According to r2SCAN+rVV10, the band of the wag of SiH2 bonded to C and Ge (mixed with the rock of CH3 bonded to Si; one mode per cell) at the reacting site after the step SiH3CH3(g) → SiH2CH3* + H* (at the two atoms of one dimer (bare Si and bare Ge)) on clean (2 × 1) Si(001) surface (2.4 nm² cell) (remark: the product may have lower forms) has a harmonic frequency of 669 1/cm and a harmonic frequency with H replaced by D of 492 1/cm.

At the PBEsol level, the band of the antisymmetric C-H stretch of CH3 bonded to Si (24 modes per cell) on α-cristobalite SiO<sub>2</sub>(101) with a trimethylsiloxy grafting density of 2.4 nm⁻² and 2.4 OH groups per nm² (1.6 nm² cell) (remark: such values missed their lab check in r2SCAN+rVV10; one of several forms of this termination) shows an intensity-weighted mean harmonic frequency of 3041 1/cm.

According to HSE06 at r2SCAN's lattice, the boron–magnesium complex (B<sub>Ga</sub>–Mg<sub>Ga</sub>) in wurtzite GaN (charge -1, C1 symmetry, local vibrational mode: the 2nd highest of 8) (remark: may lie within the host's longitudinal optical band) has a harmonic vibrational frequency of 773 1/cm.

At the r2SCAN+rVV10 level, a gain peak (mostly the O-H stretch of hydrogen-bonded OH bonded to two Hf; the lower in wavenumber of 2 such) in the infrared difference spectrum (after less before, reacting groups only, field normal to the surface, 20 cm-1 line width) of the step O-H* + Hf(OMe)4 → O-Hf(OMe)3* + MeOH on HfO<sub>2</sub>(-111) (monoclinic, hydroxylated, terminal OH 2.3/nm², bridging OH 2.3/nm²) (1.3 nm² cell) (remark: such values missed their lab check in r2SCAN+rVV10; the product may have lower forms) shows a harmonic frequency of 3258 1/cm.

At the r2SCAN+rVV10 level, the band of the Si-H stretch of SiH bonded to three C (the higher in wavenumber of 2 such; 2 modes per cell) at the reacting site after the step Si-H* + HfCl4 → Si-HfCl3* + HCl on 4H-SiC(0001) with each surface Si atom singly terminated by hydrogen (1.0 nm² cell) (remark: the product may have lower forms) shows an intensity-weighted mean harmonic frequency of 2239 1/cm, an anharmonic frequency (Morse estimate) of 2167 1/cm and a harmonic frequency with H replaced by D of 1609 1/cm.

According to PBEsol, the band of the symmetric N-H stretch of NH2 bonded to Mo (one mode per cell) at the reacting site after the step N-MoF5* + NH3 → N-MoF4(NH2)* + HF (earlier: MoF6 binds at N-H and loses F as HF; one surface proton had also moved) on β-Si3N4(0001) with 6.0 NH2 and 6.0 NH per nm² (1.5 nm² cell) (remark: such values missed their lab check in r2SCAN+rVV10; the product may have lower forms) has a harmonic frequency of 3412 1/cm.

At the HSE06 at r2SCAN's lattice level, C on O's site next to C on O's site in monoclinic ZrO2 in P21/c (charge +4, at a 3-fold site of O, C1 symmetry, local vibrational mode: the 2nd highest of 3) (remark: its lab check passed, but had no case like this) shows a harmonic vibrational frequency of 1123 1/cm.

At the PBEsol level, the band of the O-H stretch of OH bonded to Al (one mode per cell) at the reacting site before the step O-H* + SiMe3(NMe2) → O-SiMe3* + HNMe2 on amorphous Al<sub>2</sub>O<sub>3</sub> with a surface OH density of 7.2 nm⁻² (1.1 nm² cell) (remark: such values missed their lab check in r2SCAN+rVV10; one small patch, and a learned potential made the glass) shows a harmonic frequency of 3791 1/cm.